1. AgGe3Te4 (Imm2): r²SCAN+rVV10 Ag 4d partial density of states at the Fermi level per eV per Ag atom 0.21, Ge 4s partial density of states at the Fermi level per eV per Ge atom 0.13, Ge 4p partial density of states at the Fermi level per eV per Ge atom 0.14, Te 5s partial density of states at the Fermi level per eV per Te atom 0.014, Te 5p partial density of states at the Fermi level per eV per Te atom 0.47
2. ZrNb (P4/nmm): r2SCAN meta-GGA imaginary part of the interband dielectric function at 3 eV 16, imaginary part of the interband dielectric function at 5 eV 13
3. Gd6RuCl10 (P-1): r²SCAN+rVV10 net magnetization 0.00 μB per atom
4. Ti2AuSi2 (P4/mbm): r2SCAN meta-GGA 400–700 nm absorption cross section per volume of a sphere in water in the small-particle limit 14 μm²/μm³, 700–1350 nm absorption cross section per volume of a sphere in water in the small-particle limit 4.8 μm²/μm³
5. MgZnSi2P4 (I-4): r2SCAN meta-GGA electron effective mass in the ab plane 0.30 m_0, me*[001] 0.57 m_0
6. Sr4Hf3ZrO12 (P-1): r2SCAN meta-GGA me* (DOS) 0.82 m_0, conduction-band effective DOS at room temperature 1.9e+19 cm⁻³, energy of the next conduction band above the lowest one 0.07 eV, valence-band hole effective mass 4.0 m_0, density of states effective mass of holes 13 m_0, effective density of states in the valence band at room temperature 1.2e+21 cm⁻³
7. Cs3CuF7 (P4/mbm): r2SCAN meta-GGA per-atom electron population of the occupied Cs(5p) states 5.9, centroid of the occupied Cs 5p PDOS (EF = 0) -5.11 eV, per-atom electron population of the occupied Cu(3d) states 8.6, centroid of the occupied Cu 3d PDOS (EF = 0) -4.42 eV, per-atom electron population of the occupied F(2p) states 5.6, centroid of the occupied F 2p PDOS (EF = 0) -2.09 eV
8. CsCuCdO2 (P2/c): r2SCAN meta-GGA effective hole mass along a direction tilted 2° from the c axis 1.6 m_0, hole effective mass along b 2.4 m_0, hole effective mass at 2° from the a* axis 10 m_0
9. OsClF3 (P-1), 189Os Mössbauer spectrum: r²SCAN+rVV10 isomer shift δ at the Os site referred to the iridium-189 source -1.05 mm/s
10. Na3Sc2PuSe6 (C2/m): r²SCAN shifted to the HSE06 gap calculated optical absorption onset relative to Eg 0.74 eV, direct absorption edge (α = 10 μm⁻¹) 3.41 eV, direct-transition absorption coefficient α(589 nm) 0.00 per μm, theoretical maximum power conversion efficiency of a 0.5 μm thick solar cell from direct absorption 6.1 %
11. AcPdTaO6 (P-31c): r2SCAN meta-GGA Vzz at the Ac nucleus -23.7 ×10²¹ V/m², EFG asymmetry (Ac) 0.00, Vzz at the Ta nucleus 9.77 ×10²¹ V/m², EFG asymmetry (Ta) 0.00, size of the Ta NMR quadrupolar coupling CQ 749 MHz, max. NQR freq. (Ta) 160 MHz
12. La5B4N9 (Pbcm): r2SCAN meta-GGA mean La Bader volume 18.9 Å³, mean B Bader volume 2.1 Å³, mean N Bader volume 15.1 Å³
13. La2Zn2Al (C2/m): r2SCAN meta-GGA cell volume per atom 24.8 A^3/atom
14. SrCuScTeSe2 (Cmcm): r²SCAN+rVV10 mean Sr Bader volume 19.5 Å³, mean Cu Bader volume 14.3 Å³, mean Sc Bader volume 11.2 Å³, mean Te Bader volume 36.5 Å³, mean Se Bader volume 33.2 Å³
15. NaPdH2F8 (P-1): r²SCAN+rVV10 opposite-spin valence band edge below the VBM 0.15 eV, opposite-spin CBM relative to the overall CBM 2.32 eV
16. Lu2Ge2O7 (P-1): r2SCAN meta-GGA E_f -2.78 eV/atom
17. Sn2SeS3 (Cm): r²SCAN+rVV10 average Sn Bader charge 1.61 e, average Se Bader charge -0.67 e, average S Bader charge -0.85 e
18. Ba2FeO4 (P21/c): r²SCAN+U dE_g/dP 10.5 meV/GPa, calculated bandgap volume deformation potential αV -0.66 eV, calculated direct band gap deformation potential ∂Eg,dir/∂ln V -0.49 eV, fractional change in magnetic moment per fractional change in volume 0.14, modulus of hydrostatic compression 63.4 GPa
19. Cs2ZnVS4 (Fddd): r²SCAN+rVV10 shifted to the HSE06 gap refractive index n (λ → ∞) 2.04, optical permittivity ε_opt 4.16, n at 589 nm 2.19, zero-frequency electronic birefringence Δn(0) 0.202, 589 nm birefringence 0.233, direct absorption edge (α = 1 μm⁻¹) 2.20 eV
20. C18H26N2O14S2 (P-1): r²SCAN + spin-orbit coupling spin splitting ΔEVB 0.00 meV, valence-band spin-splitting constant 0.00 eV Å, magnitude of the conduction-band spin splitting 0.00 meV, SOC-induced spin-splitting parameter α (conduction band) 0.00 eV Å
21. Ga3Al2 (P-1): r2SCAN meta-GGA E_f 0.11 eV/atom
22. LaCu2Ga3 (P6/mmm): r2SCAN meta-GGA lightness (L*) 82, a* coordinate in CIELAB color space 3, b* coordinate in CIELAB colour space 5, chroma in the CIE L*a*b* colour space 6
23. TlMnFe2Cl8 (P1): r²SCAN+U+rVV10 saturation magnetisation μ_0M_s 0.15 T
24. C15H14Cl2CuN6O2 (P-1): r²SCAN+rVV10 spacing between the uppermost valence band and the next one of like spin 0.11 eV, depth of the opposite-spin valence-band top below the VBM 0.01 eV
25. GdZnSbO (P4/nmm): r2SCAN meta-GGA G 30.8 GPa, E 80.8 GPa, Poisson's ratio 0.31, ρ 7.53 g/cm³, modulus of hydrostatic compression 70.4 GPa, universal anisotropy factor AU 1.5
26. Ba2RhAu (P21/m): r2SCAN meta-GGA ħω_p 1.54 eV, square root of the mean-square Fermi velocity 4.13 ×10⁵ m/s, λ × ρ0 91.0 ×10⁻¹⁶ Ω m², ωp,min 1.16 eV, largest principal plasma frequency 2.04 eV, ρ0λ along the best axis 53.4 ×10⁻¹⁶ Ω m²
27. Y2Se2S (C2/m): r²SCAN + spin-orbit coupling spin splitting ΔEVB 0.00 meV, valence-band spin-splitting constant 0.00 eV Å, magnitude of the conduction-band spin splitting 0.00 meV, SOC-induced spin-splitting parameter α (conduction band) 0.00 eV Å
28. K4AuO4 (I4/m): r2SCAN meta-GGA effective density of states in the valence band at room temperature 5.5e+20 cm⁻³, spacing between the uppermost valence band and the next one of like spin 0.00 eV, depth of the opposite-spin valence-band top below the VBM 0.18 eV
29. Y4SnSb3 (Pm-3m): r²SCAN+rVV10 ħω_p (intraband, unscreened) 3.17 eV, lowest bulk plasmon energy 14.72 eV, αs (opaque sample) 59 %, light transmittance τv of a 10 nm layer 45 %, average interband ε₂ between 800 and 2500 nm 17
30. MnRh3Zn3 (R-3m): r2SCAN meta-GGA average Mn Bader charge 0.84 e, average Rh Bader charge -0.67 e, average Zn Bader charge 0.39 e
31. KTlZrF6 (P-31c): r2SCAN meta-GGA nearest-neighbour bond length d(Zr–F) 2.02 angstrom, nearest-neighbour bond length d(K–F) 2.67 angstrom, nearest-neighbour bond length d(Tl–F) 2.80 angstrom
32. Ag(AsF6)F (Imma): HSE06 hybrid DFT calculated minimum direct band gap 3.03 eV